DFT results

At the HSE06 on r²SCAN geometries level, an O atom (bonded to 1 Ga and 3 Zn at 1.89 to 2.31 Å) in InGaZnO4 (amorphous, low density, 5.53 g/cm³) (quenched, defect-free, sample ID 2) (remark: such values missed their lab check; a learned potential made the glass) shows a ¹⁷O NMR quadrupolar coupling parameter C_Q of 4.08 MHz.